Relaxed structures from a DFT study of these cases:
- bis(cyclopentadienyl)dimethylhafnium adsorbed on a full inhibitor layer of acetic acid (bound by AcOH → C2H3O2* + ½ H2; 6.7 per nm²) on bare Cu(111)
- the reaction [C2H3O2]* + HfCp2Me2 → Me* + [C2H3O2]Hf(C5H5)2Me* (HfCp2Me2 = bis(cyclopentadienyl)dimethylhafnium) at a full inhibitor layer of acetic acid (bound by AcOH → C2H3O2* + ½ H2; 6.7 per nm²) on bare Cu(111)
- bis(cyclopentadienyl)dimethylhafnium adsorbed on a full inhibitor layer of acetic acid (bound by AcOH → C2H3O2* + ½ H2; 6.7 per nm²), less one molecule per cell, on bare Cu(111)
- the reaction [C2H3O2]* + HfCp2Me2 → Me* + [C2H3O2]Hf(C5H5)2Me* (HfCp2Me2 = bis(cyclopentadienyl)dimethylhafnium) at a full inhibitor layer of acetic acid (bound by AcOH → C2H3O2* + ½ H2; 6.7 per nm²), less one molecule per cell, on bare Cu(111)
- the reaction HfCp2Me2 → Hf(C5H5)2Me* + Me* (HfCp2Me2 = bis(cyclopentadienyl)dimethylhafnium) at a full inhibitor layer of acetic acid (bound by AcOH → C2H3O2* + ½ H2; 6.7 per nm²), less one molecule per cell, on bare Cu(111)
- the reaction HfCp2Me2 → HfC11H13* + CH3* (HfCp2Me2 = bis(cyclopentadienyl)dimethylhafnium) at a full inhibitor layer of acetic acid (bound by AcOH → C2H3O2* + ½ H2; 6.7 per nm²), less one molecule per cell, on bare Cu(111)

They can include metastable forms and reference structures, such as a clean host or a free molecule. Learned potentials proposed many of the starting structures, and made any amorphous part.

A slab (C32Cu108H46HfO20), relaxed in r2SCAN+rVV10 with the first 54 atoms held:
207
Lattice="13.0813 0 0 -6.5407 11.3288 0 0 0 30" pbc="T T F"
Cu 2.907 0 6
Cu 7.267 0 6
Cu 11.628 0 6
Cu 0.727 1.259 6
Cu 5.087 1.259 6
Cu 9.448 1.259 6
Cu -1.454 2.518 6
Cu 2.907 2.518 6
Cu 7.267 2.518 6
Cu 0.727 3.776 6
Cu 5.087 3.776 6
Cu 9.448 3.776 6
Cu -1.454 5.035 6
Cu 2.907 5.035 6
Cu 7.267 5.035 6
Cu -3.634 6.294 6
Cu 0.727 6.294 6
Cu 5.087 6.294 6
Cu -1.454 7.553 6
Cu 2.907 7.553 6
Cu 7.267 7.553 6
Cu -3.634 8.811 6
Cu 0.727 8.811 6
Cu 5.087 8.811 6
Cu -5.814 10.07 6
Cu -1.453 10.07 6
Cu 2.907 10.07 6
Cu 1.454 0 8.056
Cu 5.814 0 8.056
Cu 10.174 0 8.056
Cu -0.727 1.259 8.056
Cu 3.634 1.259 8.056
Cu 7.994 1.259 8.056
Cu 1.454 2.518 8.056
Cu 5.814 2.518 8.056
Cu 10.174 2.518 8.056
Cu -0.727 3.776 8.056
Cu 3.634 3.776 8.056
Cu 7.994 3.776 8.056
Cu -2.907 5.035 8.056
Cu 1.454 5.035 8.056
Cu 5.814 5.035 8.056
Cu -0.727 6.294 8.056
Cu 3.634 6.294 8.056
Cu 7.994 6.294 8.056
Cu -2.907 7.553 8.056
Cu 1.454 7.553 8.056
Cu 5.814 7.553 8.056
Cu -5.087 8.811 8.056
Cu -0.727 8.811 8.056
Cu 3.634 8.811 8.056
Cu -2.907 10.07 8.056
Cu 1.454 10.07 8.056
Cu 5.814 10.07 8.056
Cu -0.003 7.53 10.047
Cu 6.512 1.235 10.064
Cu 10.889 1.24 10.132
Cu 2.165 1.262 10.149
Cu -0.019 2.464 10.123
Cu 8.73 2.507 10.074
Cu 2.183 3.76 10.103
Cu 6.506 3.758 10.061
Cu -0.031 5.02 10.102
Cu 8.719 5.01 10.072
Cu -2.196 6.271 10.116
Cu 2.175 6.269 10.137
Cu 6.523 6.3 10.084
Cu 4.343 7.534 10.138
Cu 8.716 7.558 10.078
Cu -2.175 8.811 10.098
Cu 2.181 8.785 10.102
Cu 6.537 8.801 10.129
Cu 0 10.038 10.073
Cu -4.373 10.064 10.134
Cu 4.354 10.057 10.131
Cu -2.197 11.325 10.126
Cu 2.189 11.311 10.088
Cu 4.348 2.506 10.171
Cu 10.89 3.759 10.166
Cu 4.343 5.021 10.151
Cu 6.54 11.304 10.175
Cu 7.242 2.485 12.01
Cu 0.688 3.774 12.044
Cu 7.253 4.988 12.007
Cu 0.709 11.293 12.032
Cu 9.386 1.256 12.12
Cu 0.663 6.268 12.127
Cu 9.427 6.26 12.075
Cu -1.431 7.506 12.09
Cu 7.3 7.51 12.123
Cu 0.69 8.732 12.087
Cu -3.553 8.797 12.107
Cu 5.084 8.796 12.13
Cu 2.836 10.045 12.131
Cu -1.412 10.079 12.125
Cu -3.626 11.32 12.135
Cu 0.725 1.253 12.243
Cu 5.116 1.268 12.192
Cu 2.901 2.547 12.196
Cu 11.612 2.518 12.173
Cu 5.129 3.778 12.202
Cu 9.388 3.775 12.18
Cu 2.853 5.033 12.191
Cu 5.102 6.282 12.162
Cu 2.893 7.523 12.176
Cu 7.284 10.007 12.21
Cu 5.044 11.32 12.166
Cu -1.504 5.01 12.263
O 8.403 6.759 13.838
C -0.094 7.497 13.751
O 8.579 1.46 13.944
O -3.232 8.451 14.046
O 2.414 9.921 14.047
O -0.93 10.251 14.024
O 11.38 0.161 14.104
O 5.504 1.156 14.141
O 11.43 2.398 14.121
O 3.094 2.748 14.147
O 8.792 3.687 14.107
O 5.769 3.997 14.109
O 5.566 6.226 14.071
H -1.116 7.457 14.145
O 2.748 7.702 14.125
H 0.322 8.433 14.132
O 5.135 8.848 14.062
O -3.668 11.312 14.06
O 0.936 1.103 14.227
O 2.872 4.971 14.169
H 0.483 6.676 14.196
O 7.24 9.574 14.168
H 0.381 4.099 14.256
O -1.905 5.236 14.46
C -3.978 7.574 14.533
C 8.534 2.555 14.588
C 5.836 5.143 14.644
C 5.579 0.016 14.659
C 1.94 0.517 14.712
C 11.356 1.271 14.681
C 3.065 3.86 14.728
C 2.609 8.83 14.657
C 6.151 9.211 14.692
C 0.103 4.233 15.303
C -1.273 4.793 15.408
H 0.177 3.27 15.805
H 0.803 4.935 15.761
C 8.09 2.459 16.02
H 7.003 2.556 16.001
H 7.409 5.238 16.024
C -4.032 7.428 16.017
C 6.319 5.229 16.067
C 2.085 0.44 16.209
C 11.213 1.258 16.178
C 3.268 3.844 16.226
C 2.572 8.893 16.16
C 6.038 9.215 16.194
C -0.868 11.224 16.157
H -3.537 6.489 16.275
H 8.338 1.484 16.431
H 8.018 7.366 16.351
H -1.111 7.66 16.412
H 0.137 10.884 16.415
H 10.431 0.553 16.46
H 2.947 1.04 16.498
H 4.122 3.208 16.455
H 5.972 6.149 16.531
H 5.658 8.25 16.529
H -3.526 8.265 16.493
H 1.527 8.837 16.476
H 2.976 9.841 16.509
H 5.299 9.966 16.47
H -1.573 10.464 16.495
H -4.25 10.735 16.489
H 5.475 0.845 16.649
H 12.15 0.905 16.612
H 10.982 2.251 16.552
H 8.514 3.264 16.619
O -1.749 4.838 16.643
H 3.429 4.852 16.606
H 3.116 8.056 16.594
H 1.197 0.798 16.727
H 2.392 3.406 16.708
H 6.01 4.37 16.655
H 6.985 9.442 16.675
H 1.171 6.555 17.293
C -0.835 7.52 17.448
H -0.083 2.569 17.857
C 0.365 6.92 17.912
H 9.013 6.428 18.485
Hf -1.444 5.34 18.562
C -1.609 7.861 18.574
H -2.588 8.312 18.563
H 10.476 2.393 18.765
C -0.469 3.021 18.755
H 8.919 4.748 19.014
C 9.486 5.679 19.123
C 11.288 2.928 19.234
C 0.34 6.933 19.326
H 1.302 4.112 19.533
C 0.259 3.854 19.632
C -0.889 7.491 19.737
H 1.118 6.564 19.975
H 9.355 6.014 20.158
C -1.879 3.686 20.426
C -0.616 4.258 20.674
H -1.223 7.62 20.756
H 10.317 3.816 21.027
H -0.36 4.895 21.507

A slab (C30Cu108H43HfO18), relaxed in r2SCAN+rVV10 with the first 54 atoms held:
200
Lattice="13.0813 0 0 -6.5407 11.3288 0 0 0 30" pbc="T T F"
Cu 2.907 0 6
Cu 7.267 0 6
Cu 11.628 0 6
Cu 0.727 1.259 6
Cu 5.087 1.259 6
Cu 9.448 1.259 6
Cu -1.454 2.518 6
Cu 2.907 2.518 6
Cu 7.267 2.518 6
Cu 0.727 3.776 6
Cu 5.087 3.776 6
Cu 9.448 3.776 6
Cu -1.454 5.035 6
Cu 2.907 5.035 6
Cu 7.267 5.035 6
Cu -3.634 6.294 6
Cu 0.727 6.294 6
Cu 5.087 6.294 6
Cu -1.454 7.553 6
Cu 2.907 7.553 6
Cu 7.267 7.553 6
Cu -3.634 8.811 6
Cu 0.727 8.811 6
Cu 5.087 8.811 6
Cu -5.814 10.07 6
Cu -1.453 10.07 6
Cu 2.907 10.07 6
Cu 1.454 0 8.056
Cu 5.814 0 8.056
Cu 10.174 0 8.056
Cu -0.727 1.259 8.056
Cu 3.634 1.259 8.056
Cu 7.994 1.259 8.056
Cu 1.454 2.518 8.056
Cu 5.814 2.518 8.056
Cu 10.174 2.518 8.056
Cu -0.727 3.776 8.056
Cu 3.634 3.776 8.056
Cu 7.994 3.776 8.056
Cu -2.907 5.035 8.056
Cu 1.454 5.035 8.056
Cu 5.814 5.035 8.056
Cu -0.727 6.294 8.056
Cu 3.634 6.294 8.056
Cu 7.994 6.294 8.056
Cu -2.907 7.553 8.056
Cu 1.454 7.553 8.056
Cu 5.814 7.553 8.056
Cu -5.087 8.811 8.056
Cu -0.727 8.811 8.056
Cu 3.634 8.811 8.056
Cu -2.907 10.07 8.056
Cu 1.454 10.07 8.056
Cu 5.814 10.07 8.056
Cu 6.503 1.239 10.056
Cu 10.892 1.239 10.086
Cu 0.012 2.499 10.132
Cu 8.739 2.495 10.086
Cu 2.154 3.74 10.092
Cu 6.525 3.761 10.057
Cu 10.883 3.777 10.128
Cu -0.027 5.011 10.132
Cu 4.366 5.025 10.088
Cu 8.706 5.002 10.12
Cu -2.2 6.28 10.117
Cu 2.148 6.281 10.093
Cu 6.534 6.284 10.113
Cu -0.002 7.549 10.086
Cu 4.354 7.535 10.138
Cu 8.718 7.555 10.094
Cu -2.187 8.809 10.131
Cu 2.187 8.783 10.082
Cu 6.538 8.794 10.141
Cu 4.348 10.044 10.088
Cu -0.021 10.051 10.077
Cu -6.516 11.303 10.127
Cu -2.209 11.319 10.147
Cu 2.185 11.316 10.086
Cu 2.176 1.252 10.16
Cu 4.341 2.503 10.156
Cu -4.371 10.054 10.174
Cu 7.264 0.027 12.03
Cu 7.27 2.47 11.995
Cu 2.904 5.023 12.017
Cu 11.61 2.486 12.083
Cu 5.1 3.777 12.13
Cu 7.243 4.952 12.104
Cu 0.702 6.283 12.126
Cu 9.404 6.252 12.103
Cu -1.431 7.539 12.098
Cu 2.875 7.473 12.149
Cu 7.268 7.512 12.131
Cu 0.746 8.842 12.078
Cu 5.043 8.823 12.144
Cu 2.89 10.052 12.103
Cu 5.07 11.317 12.066
Cu 2.892 0.007 12.195
Cu 0.674 1.242 12.204
Cu 9.47 1.208 12.162
Cu 5.12 1.27 12.187
Cu 2.91 2.551 12.202
Cu 9.422 3.71 12.204
Cu 0.69 3.777 12.188
Cu -1.537 4.984 12.201
Cu 5.066 6.308 12.174
Cu -3.576 8.79 12.176
Cu 7.251 10.008 12.235
Cu -1.414 10.074 12.159
O -0.329 7.075 13.814
O 1.776 9.537 13.801
O 6.179 4.221 13.859
O 8.249 6.735 13.856
O 2.756 0.156 14.133
O 5.517 1.129 14.124
O 9.158 1.226 14.11
O 3.059 3.229 14.098
O 9.08 3.474 14.147
O 1.069 4.27 14.09
O 2.605 7.488 14.147
O -3.384 8.417 14.139
O 4.849 9.332 14.064
O -1.116 10.212 14.087
O 0.763 1.192 14.164
O -1.661 5.32 14.201
O 5.203 6.208 14.177
O 7.065 9.6 14.212
C 2.152 3.926 14.641
C 5.753 5.171 14.606
C -0.959 6.273 14.597
C -4.137 7.53 14.591
C 2.188 8.588 14.562
C 1.775 0.681 14.725
C 8.884 2.336 14.654
C 5.923 9.451 14.72
C -1.083 11.323 14.68
H 7.124 2.405 15.759
H 2.725 5.481 15.93
C 8.187 2.281 15.981
C 2.401 4.439 16.032
C 2.124 8.865 16.034
C 5.957 5 16.082
C -0.823 6.566 16.061
C 8.845 7.324 16.071
C 1.839 0.729 16.225
H -1.113 7.604 16.234
C 5.799 9.397 16.22
H 2.587 9.836 16.223
C -1.086 11.278 16.186
H 7.03 4.999 16.28
H 9.252 6.34 16.316
H 0.23 6.465 16.333
H 1.074 8.934 16.326
H -1.928 3.601 16.407
H 5.565 4.031 16.391
H 7.795 7.321 16.363
H 8.331 1.315 16.458
H 2.621 1.438 16.509
H 3.182 3.869 16.53
H 5.393 8.42 16.495
H 5.085 10.154 16.544
H -1.802 10.527 16.518
H -0.093 10.98 16.531
H 5.211 0.923 16.606
H 8.511 3.091 16.63
H 1.48 4.411 16.61
H 5.474 5.8 16.64
H -3.694 8.095 16.612
H 2.62 8.085 16.607
H -4.409 11.079 16.607
H 0.891 1.047 16.651
H -1.431 5.895 16.661
H 6.756 9.561 16.708
H 10.63 1.011 16.767
C -1.504 2.974 17.18
C 11.293 1.605 17.379
H 8.896 4.668 17.915
C -0.562 3.364 18.158
H -0.181 4.363 18.308
H 8.822 0.203 18.432
C 12.074 1.146 18.473
H -2.725 5.411 18.553
H 7.349 2.434 18.696
C 9.559 4.697 18.786
H 12.097 0.138 18.859
C -0.245 2.236 18.949
C 8.788 0.847 19.297
C 8.004 2.012 19.442
Hf 10.43 2.735 19.447
H 8.97 5.121 19.608
H 0.437 2.219 19.784
C 9.523 0.663 20.496
C 8.247 2.543 20.729
H 3.668 11.185 20.704
H -0.882 4.357 20.918
H 7.817 3.449 21.129
C -1.625 3.617 21.234
C 9.176 1.708 21.383
H -1.104 2.897 21.874
H -2.357 4.131 21.868
H 9.573 1.855 22.374

A slab (C30Cu108H43HfO18), relaxed in r2SCAN+rVV10 with the first 54 atoms held:
200
Lattice="13.0813 0 0 -6.5407 11.3288 0 0 0 30" pbc="T T F"
Cu 2.907 0 6
Cu 7.267 0 6
Cu 11.628 0 6
Cu 0.727 1.259 6
Cu 5.087 1.259 6
Cu 9.448 1.259 6
Cu -1.454 2.518 6
Cu 2.907 2.518 6
Cu 7.267 2.518 6
Cu 0.727 3.776 6
Cu 5.087 3.776 6
Cu 9.448 3.776 6
Cu -1.454 5.035 6
Cu 2.907 5.035 6
Cu 7.267 5.035 6
Cu -3.634 6.294 6
Cu 0.727 6.294 6
Cu 5.087 6.294 6
Cu -1.454 7.553 6
Cu 2.907 7.553 6
Cu 7.267 7.553 6
Cu -3.634 8.811 6
Cu 0.727 8.811 6
Cu 5.087 8.811 6
Cu -5.814 10.07 6
Cu -1.453 10.07 6
Cu 2.907 10.07 6
Cu 1.454 0 8.056
Cu 5.814 0 8.056
Cu 10.174 0 8.056
Cu -0.727 1.259 8.056
Cu 3.634 1.259 8.056
Cu 7.994 1.259 8.056
Cu 1.454 2.518 8.056
Cu 5.814 2.518 8.056
Cu 10.174 2.518 8.056
Cu -0.727 3.776 8.056
Cu 3.634 3.776 8.056
Cu 7.994 3.776 8.056
Cu -2.907 5.035 8.056
Cu 1.454 5.035 8.056
Cu 5.814 5.035 8.056
Cu -0.727 6.294 8.056
Cu 3.634 6.294 8.056
Cu 7.994 6.294 8.056
Cu -2.907 7.553 8.056
Cu 1.454 7.553 8.056
Cu 5.814 7.553 8.056
Cu -5.087 8.811 8.056
Cu -0.727 8.811 8.056
Cu 3.634 8.811 8.056
Cu -2.907 10.07 8.056
Cu 1.454 10.07 8.056
Cu 5.814 10.07 8.056
Cu 6.504 1.235 10.064
Cu 10.911 1.222 10.106
Cu 0.018 2.508 10.122
Cu 4.34 2.499 10.149
Cu 8.733 2.512 10.063
Cu 2.159 3.748 10.093
Cu 6.534 3.745 10.07
Cu 10.886 3.777 10.121
Cu -0.024 5.016 10.131
Cu 4.367 5.015 10.087
Cu 8.708 5.009 10.126
Cu -2.199 6.281 10.118
Cu 2.149 6.29 10.11
Cu 6.532 6.277 10.106
Cu -0.004 7.546 10.08
Cu 4.344 7.512 10.105
Cu -4.357 7.551 10.093
Cu -2.19 8.81 10.13
Cu 2.189 8.782 10.073
Cu 6.562 8.794 10.096
Cu -0.025 10.053 10.076
Cu 4.354 10.063 10.09
Cu -2.215 11.318 10.144
Cu 2.17 11.308 10.069
Cu 2.173 1.254 10.157
Cu -4.376 10.062 10.169
Cu 6.542 11.313 10.152
Cu 7.273 2.457 12.019
Cu 2.914 5.041 12.025
Cu 5.084 8.769 12.024
Cu 0.706 11.315 12.04
Cu 9.479 1.236 12.058
Cu 11.62 2.5 12.073
Cu 5.106 3.772 12.124
Cu 7.25 4.953 12.101
Cu 0.724 6.305 12.14
Cu 9.412 6.27 12.122
Cu -1.426 7.547 12.098
Cu 7.262 7.507 12.115
Cu 0.75 8.828 12.057
Cu 2.919 10.035 12.082
Cu 2.868 0.006 12.196
Cu 0.681 1.268 12.187
Cu 5.093 1.263 12.176
Cu 2.91 2.562 12.2
Cu 9.449 3.74 12.206
Cu 0.698 3.795 12.183
Cu -1.516 5.003 12.188
Cu 5.07 6.298 12.18
Cu 2.921 7.51 12.189
Cu -3.587 8.797 12.172
Cu 7.228 10.012 12.204
Cu -1.426 10.067 12.161
Cu 5.048 11.303 12.21
O 8.324 1.473 13.699
O -0.289 7.08 13.848
O 1.788 9.668 13.778
O 6.253 4.233 13.856
O 8.248 6.743 13.867
O 2.682 0.105 14.141
O 5.351 1.143 14.128
O 0.751 1.249 14.144
O 3.064 3.248 14.1
O 1.073 4.286 14.087
O 6.735 9.597 14.115
O -1.137 10.224 14.093
O 4.817 10.768 14.148
O 9.198 3.464 14.229
O -1.653 5.336 14.177
O 5.203 6.18 14.195
O 2.748 7.696 14.218
O -3.508 8.522 14.153
C 8.595 2.417 14.533
C 2.162 3.958 14.634
C 5.792 5.16 14.614
C -0.971 6.293 14.599
C -4.253 7.626 14.6
C 2.165 8.739 14.579
C 5.341 0.01 14.683
C 1.723 0.683 14.718
C 5.675 10.007 14.675
C 8.09 2.178 15.917
H 7.002 2.257 15.867
H 2.793 5.542 15.859
H 5.121 8.425 15.945
C 2.429 4.519 16.004
C 1.842 8.969 16.025
C 5.993 4.972 16.089
C -0.949 6.602 16.066
C 8.595 7.534 16.076
H 0.755 8.984 16.12
C 5.407 9.476 16.059
C 1.749 0.722 16.221
H 8.326 1.157 16.212
H -1.812 3.522 16.244
H -1.323 7.619 16.206
C -1.268 11.294 16.188
H 7.064 4.944 16.295
H 7.524 7.459 16.26
H 2.212 9.953 16.316
H 5.574 4.007 16.38
H 0.084 6.577 16.417
H 2.469 1.486 16.527
H 3.188 3.942 16.527
H 9.057 6.623 16.461
H 4.6 10.018 16.544
H -1.939 10.49 16.488
H 4.929 0.917 16.589
H 0.772 0.982 16.618
H 8.495 2.894 16.625
H 1.507 4.551 16.579
H -1.558 5.898 16.627
H -4.072 8.401 16.586
H -4.446 11.094 16.614
H -0.276 11.078 16.588
H 10.686 0.957 16.66
H 5.522 5.772 16.656
H 2.268 8.196 16.661
H 6.313 9.522 16.663
C -1.439 2.917 17.06
C 11.319 1.562 17.291
H 9.373 4.652 17.317
C -0.542 3.323 18.072
H -0.15 4.32 18.209
H 8.697 0.28 18.314
C 12.04 1.124 18.435
C 9.522 4.651 18.4
H 7.281 2.543 18.623
H -2.795 5.415 18.601
H 12.028 0.128 18.85
C -0.285 2.216 18.914
H 8.593 4.992 18.867
C 8.701 0.922 19.181
Hf 10.383 2.769 19.277
C 7.945 2.103 19.35
H 0.354 2.216 19.784
C 9.461 0.718 20.362
C 8.239 2.629 20.628
H 3.589 11.222 20.552
H -0.993 4.506 20.709
H 7.852 3.55 21.036
C -1.742 3.779 21.039
C 9.164 1.77 21.256
H 10.581 4.319 21.617
H -1.239 3.1 21.736
H 9.593 1.909 22.236

A slab (C30Cu108H43HfO18), relaxed in r2SCAN+rVV10 with the first 54 atoms held:
200
Lattice="13.0813 0 0 -6.5407 11.3288 0 0 0 30" pbc="T T F"
Cu 2.907 0 6
Cu 7.267 0 6
Cu 11.628 0 6
Cu 0.727 1.259 6
Cu 5.087 1.259 6
Cu 9.448 1.259 6
Cu -1.454 2.518 6
Cu 2.907 2.518 6
Cu 7.267 2.518 6
Cu 0.727 3.776 6
Cu 5.087 3.776 6
Cu 9.448 3.776 6
Cu -1.454 5.035 6
Cu 2.907 5.035 6
Cu 7.267 5.035 6
Cu -3.634 6.294 6
Cu 0.727 6.294 6
Cu 5.087 6.294 6
Cu -1.454 7.553 6
Cu 2.907 7.553 6
Cu 7.267 7.553 6
Cu -3.634 8.811 6
Cu 0.727 8.811 6
Cu 5.087 8.811 6
Cu -5.814 10.07 6
Cu -1.453 10.07 6
Cu 2.907 10.07 6
Cu 1.454 0 8.056
Cu 5.814 0 8.056
Cu 10.174 0 8.056
Cu -0.727 1.259 8.056
Cu 3.634 1.259 8.056
Cu 7.994 1.259 8.056
Cu 1.454 2.518 8.056
Cu 5.814 2.518 8.056
Cu 10.174 2.518 8.056
Cu -0.727 3.776 8.056
Cu 3.634 3.776 8.056
Cu 7.994 3.776 8.056
Cu -2.907 5.035 8.056
Cu 1.454 5.035 8.056
Cu 5.814 5.035 8.056
Cu -0.727 6.294 8.056
Cu 3.634 6.294 8.056
Cu 7.994 6.294 8.056
Cu -2.907 7.553 8.056
Cu 1.454 7.553 8.056
Cu 5.814 7.553 8.056
Cu -5.087 8.811 8.056
Cu -0.727 8.811 8.056
Cu 3.634 8.811 8.056
Cu -2.907 10.07 8.056
Cu 1.454 10.07 8.056
Cu 5.814 10.07 8.056
Cu 10.896 3.721 10.049
Cu -2.19 6.296 10.039
Cu 10.899 1.241 10.072
Cu 2.171 1.251 10.146
Cu 6.525 1.269 10.078
Cu 4.346 2.505 10.125
Cu 8.677 2.477 10.125
Cu 2.163 3.744 10.088
Cu 6.546 3.742 10.077
Cu 0.023 5.018 10.072
Cu 4.372 5.024 10.074
Cu 8.682 5.008 10.065
Cu 2.171 6.306 10.103
Cu 6.533 6.278 10.144
Cu -0.009 7.544 10.082
Cu 8.705 7.547 10.117
Cu -2.201 8.796 10.133
Cu 2.19 8.81 10.1
Cu -0.012 10.081 10.082
Cu 4.352 10.053 10.145
Cu -2.2 11.315 10.124
Cu 2.17 11.318 10.129
Cu 6.544 11.307 10.147
Cu -0.009 2.503 10.168
Cu 4.357 7.545 10.155
Cu 6.539 8.787 10.165
Cu -4.366 10.055 10.181
Cu 9.451 3.741 12.04
Cu -1.442 4.975 11.971
Cu 2.914 5.05 12.013
Cu 0.695 8.825 12.043
Cu 11.594 0.041 12.138
Cu 7.259 0.094 12.098
Cu 5.109 1.28 12.101
Cu 9.479 1.263 12.12
Cu 5.143 3.753 12.071
Cu 7.319 4.908 12.126
Cu 9.468 6.183 12.062
Cu 0.707 6.277 12.129
Cu -1.48 7.45 12.106
Cu -1.447 10.007 12.11
Cu 2.929 0.007 12.193
Cu 0.733 1.276 12.187
Cu 11.573 2.518 12.217
Cu 2.942 2.582 12.186
Cu 0.705 3.791 12.183
Cu 5.043 6.295 12.164
Cu 2.842 7.548 12.178
Cu 7.295 7.452 12.196
Cu -3.623 8.738 12.217
Cu 5.063 8.83 12.189
Cu 2.822 10.077 12.196
Cu 7.259 10.054 12.204
O 6.21 0.81 13.813
C 10.869 1.191 13.84
O 6.273 4.123 13.755
O -0.392 7.204 13.827
Cu -2.639 4.815 13.929
O 2.943 0.376 14.138
O 0.917 1.354 14.145
O 3.085 3.454 14.066
O 1.019 4.334 14.099
O 5.037 5.956 14.129
O 7.683 7.081 14.139
O 2.572 7.686 14.132
O -1.153 10.07 14.065
H 11.334 0.269 14.223
H 9.835 1.183 14.217
O -3.488 8.263 14.16
O 5.155 8.939 14.158
O 2.435 9.931 14.171
O 7.158 9.937 14.176
H 11.4 2.026 14.32
C 5.717 4.991 14.528
C -0.824 11.184 14.521
C 2.159 4.141 14.603
C 1.958 0.922 14.706
C 8.703 7.566 14.713
C 2.531 8.794 14.726
C 6.185 9.372 14.738
C -0.854 6.857 14.96
O 9.086 3.93 15.069
O -1.567 5.848 15.188
H 7.299 2.232 15.355
H 3.129 5.673 15.645
H 0.083 8.576 15.833
C 2.481 4.83 15.9
C 5.544 0.081 15.996
C 9.104 3.142 16.013
C 5.92 4.796 16.001
H 8.469 1.118 16.085
C -0.539 7.742 16.134
C 2.044 1.088 16.203
H 5.363 1.133 16.202
C 8.027 2.117 16.153
H 6.991 4.812 16.201
C 8.88 7.249 16.179
C 2.637 8.769 16.229
C 6.243 9.209 16.235
H 5.538 3.815 16.289
H -3.483 6.43 16.251
H 1.583 5.212 16.377
H -1.823 10.798 16.352
H 2.99 1.562 16.462
H -1.485 8.127 16.519
H 5.959 8.189 16.494
H 3.698 8.83 16.471
H -0.083 11.104 16.513
H 1.212 1.693 16.559
H 3.023 4.166 16.573
H 5.417 5.575 16.568
H 7.941 6.943 16.631
H 2.251 7.837 16.634
H 7.236 9.434 16.615
H 2.023 0.102 16.672
H 10.584 0.319 16.75
H -3.788 8.111 16.702
H 2.132 9.623 16.679
H 5.527 9.884 16.702
H -0.319 4.288 16.78
O 10.035 3.173 16.92
H -0.066 7.161 16.927
H 7.556 2.201 17.135
C 10.736 0.429 17.815
C -0.47 4.325 17.851
H -0.131 0.559 17.972
H -2.101 5.817 18.01
C 11.987 0.589 18.456
C -1.427 5.133 18.505
H 8.665 0.471 18.622
H 0.943 2.8 18.649
Hf 10.863 2.778 18.698
C 9.729 0.515 18.797
C 0.161 3.523 18.829
H 8.818 4.475 19.594
H 8.213 2.814 19.67
C 11.747 0.746 19.846
C 9.079 3.451 19.884
C -1.388 4.835 19.886
C 10.353 0.71 20.054
C -0.409 3.836 20.089
H 12.501 0.872 20.607
H -2.007 5.279 20.649
H 9.845 0.825 20.999
H -0.137 3.399 21.038
H 9.207 3.453 20.971
